First-principles data

At the r2SCAN+rVV10 level, elpasolite Cs2NaScBr6 (space group Fm-3m) shows a mean net atomic charge of Cs from Bader analysis of 0.86 e, a mean net atomic charge of Na from Bader analysis of 0.87 e, a mean net atomic charge of Sc from Bader analysis of 1.93 e and a mean net atomic charge of Br from Bader analysis of -0.76 e.
At the r2SCAN+rVV10 level, trigonal MgTcBr6 (space group P-31m) shows a Tc–Br nearest-neighbor distance of 2.52 Å and a Mg–Br nearest-neighbor distance of 2.65 Å.
According to r2SCAN+rVV10 shifted to the HSE06 gap, α-GaGeTe has an ordinary-ray index of refraction at a wavelength of 589 nm of 3.71 and a refractive index n in the crystallographic c direction at λ = 589 nm of 3.73.
At the r2SCAN+rVV10 level, cubic Mg3CdTe4 (space group P-43m) shows a ΔEf of -0.90 eV atom⁻¹.
According to r2SCAN+U, monoclinic Ba2Ni2ClF7 (space group P21/m) has a magnetization M of 0.00 Bohr magnetons per atom.
At the DFT-r2SCAN level, Sr3Cu2Si4 (space group C2/m) shows a 450 nm reflectance of 33 %, a 550 nm reflectance of 38 %, a 633 nm reflectance of 39 % and a 650 nm reflectance of 39 %.
At the DFT-r2SCAN level, cubic Hf2Ir (space group Fd-3m) shows a density of states at the Fermi level with spin-orbit coupling of 0.89 per eV per atom and an E_coh (SOC) of 6.93 eV atom⁻¹.
At the DFT-r2SCAN level, orthorhombic Sc3Pd4Ge2Si2 (space group Immm) shows a main component Vzz of the EFG tensor at Pd of -3.98 ×10²¹ V/m², an asymmetry parameter η of the Pd EFG tensor of 0.11, a Pd quadrupolar coupling constant CQ (absolute value) of 63.6 MHz, a highest zero-field quadrupole resonance frequency of the Pd nuclei of 19.0 MHz, a main component Vzz of the EFG tensor at Ge of 10.1 ×10²¹ V/m² and an asymmetry parameter η of the Ge EFG tensor of 0.11.
At the r2SCAN+rVV10 level, Rb2LiYCl6 (space group Fm-3m) shows a ΔEf of -2.48 eV atom⁻¹.
According to DFT-r2SCAN, orthorhombic LuAgSe2 (space group P212121) has an avg. Bader vol. (Ag) of 21.3 Å^3, an avg. Bader vol. (Lu) of 14.5 Å^3 and an avg. Bader vol. (Se) of 30.0 Å^3.
According to DFT-HSE06, LiAg5Br6 (space group P3m1) has a calculated band-gap energy of 2.26 eV.
According to DFT-r2SCAN, hexagonal Zr2Ga (space group P-62m) (remark: metallic, and in good metals electrons carry most of the heat) has a Pugh's ratio B/G of 1.95, a longitudinal wave velocity of 5.26 km/s, a transverse speed of sound of 2.91 km/s, a mean acoustic wave velocity of 3.24 km/s, a ΘD of 351 K and a minimum lattice thermal conductivity of 0.82 W/(m·K).